Calculated properties

We ran HSE06 ΔSCF on r²SCAN+rVV10 geometries on a Br atom (bonded to Si, and to Hf of the surface) of intact adsorbed SiBr4 on non-crystalline HfO2 carrying 6.7 OH per nm² of surface (adsorbate coverage of 0.84 per nm²) (remark: its lab check passed, but had no case like this; one small patch, and a learned potential made the glass; at best metastable, as a reacted form is lower) and found that its E_B(Br 3d5/2) (adsorbate-free surface E_vac = 0, calibrated to one experimental line) is 73.21 eV.